Compound  Case  Functional  Remark  Result
gas-phase reaction Sb(NEtMe)3 + H2O → Sb(NEtMe)2(OH) + HNEtMe  -  r2SCAN-D4//PBE0-D3(BJ)  not checked against measurements; the barrier from the reactants' complex may be much higher  one-step barrier height in enthalpy at 298 K with respect to the free reactants 8.0 kJ/mol
gas-phase reaction Mo(acac)3 + H2 → MoH(acac)2 + Hacac  acac: acetylacetonato  ωB97M(2)//PBE0-D3(BJ)  not checked against measurements; the saddle lies below the separated products; oxidative addition wasn't searched  one-step barrier height in enthalpy at 298 K with respect to the free reactants 143.5 kJ/mol
gas-phase reaction SiHMe(OEt)2 → SiMe(OEt) + EtOH  -  r2SCAN-D4//PBE0-D3(BJ)  not checked against measurements  Δ‡H at 298 K (one step) 308.6 kJ/mol
bimolecular gas-phase addition step H2O + MoO2F2 → MoO(OH)2F2  -  CCSD(T)//ωB97X-D3(BJ)  not checked against measurements; its basis overbinds saddles with such heavy atoms, so the barrier is probably too low  activation enthalpy at 298 K relative to the separated reactants on the singlet surface 66.4 kJ/mol
gas-phase reaction Si(CH3)3(NHSi(CH3)3) + SiF(OSiH3)3 → SiF(CH3)3 + Si(CH3)3(NHSi(OSiH3)3)  second reactant: a molecular model of a fluoride; surface modeled: silica  r2SCAN-D4//ωB97X-D3(BJ)  not checked against measurements; part of the path wasn't followed, so the barrier may be higher  activation enthalpy at 298 K relative to the separated reactants on the singlet surface 92.0 kJ/mol
gas-phase reaction BCl2(OiPr) → BCl2(OH) + propene  -  r2SCAN-D4//PBE0-D3(BJ)  not checked against measurements  Δ‡H at 298 K (one step) 205.4 kJ/mol
gas-phase ligand-exchange reaction SiH(CH3)3 + BH3 → SiH2(CH3)2 + BH2CH3  -  r2SCAN-D4//ωB97X-D3(BJ)  not checked against measurements  activation enthalpy at 298 K relative to the separated reactants on the singlet surface 35.1 kJ/mol
gas-phase conversion of SiH2Cl2 to SiHCl2NHN(CH3)2 via protonolysis by (CH3)2NNH2 with release of H2  -  PBE0-D3(BJ)//ωB97X-D3(BJ)  the same calculation in ωB97M-V missed its lab check on activation energies  activation enthalpy at 298 K relative to the separated reactants on the singlet surface 123.5 kJ/mol
gas-phase reaction Ir(EtCp)(CO)2 + H2 → IrH(CO)2 + EtCpH  -  ωB97M(2)//PBE0-D3(BJ)  not checked against measurements; the saddle lies below the separated products; oxidative addition wasn't searched  one-step barrier height in enthalpy at 298 K with respect to the free reactants 168.1 kJ/mol
bimolecular gas-phase addition step SiH4 + MoO2Br2 → Mo(SiH3O)(OH)Br2  -  CCSD(T)//ωB97X-D3(BJ)  not checked against measurements; its basis overbinds saddles with such heavy atoms, so the barrier is probably too low  activation enthalpy at 298 K relative to the separated reactants on the singlet surface 165.6 kJ/mol
gas-phase ligand-exchange reaction SiHCl3 + Zn(C2H5)2 → SiHCl2CH2CH3 + Zn(C2H5)Cl  -  PBE0-D3(BJ)//ωB97X-D3(BJ)  not checked against measurements  activation enthalpy at 298 K relative to the separated reactants on the singlet surface 59.0 kJ/mol
gas-phase oxidative-addition pathway from PtCl2(CO) + NH3 to PtH(NH2)Cl2(CO)  -  PW6B95-D3(BJ)//ωB97X-D3(BJ)  the same calculation in ωB97M-V missed its lab check on activation energies  activation enthalpy at 298 K relative to the separated reactants on the singlet surface 50.3 kJ/mol
formation of SiF3 and HF from SiF4 and a free H atom via gas-phase abstraction  -  r2SCAN-D4//ωB97X-D3(BJ)  the same calculation in ωB97M-V missed its lab check on activation energies  enthalpy of activation at 298 K (doublet pathway, from separated reactants) 155.1 kJ/mol
gas-phase reaction ZnEtCl → ZnHCl + C2H4  -  ωB97M-V//PBE0-D3(BJ)  not checked against measurements  Δ‡H at 298 K (one step) 217.0 kJ/mol; Gibbs free energy of activation at 298 K and 1 bar (one step) 220 kJ/mol; Gibbs free energy of activation at 500 K and 1 bar (one step) 221 kJ/mol; Gibbs free energy of activation at 700 K and 1 bar (one step) 222 kJ/mol
gas-phase oxidative-addition pathway from CuI + SiH2Cl2 to Cu(SiH2Cl)ClI  -  ωB97M-V//ωB97X-D3(BJ)  this method missed its lab check on activation energies  Δ‡H at 298 K (triplet PES, referenced to separated reactants) 221.9 kJ/mol
gas-phase reaction HfCl4 + HOSiH2OSiH2OH → Hf(OSiH2OSiH2OH)Cl3 + HCl  path: direct proton transfer from the second OH; second reactant: a molecular model of a pair of neighbouring silanols; surface modeled: silica  PW6B95-D3(BJ)//ωB97X-D3(BJ)  not checked against measurements; the saddle lies below the separated products  activation enthalpy at 298 K relative to the separated reactants on the singlet surface -64.2 kJ/mol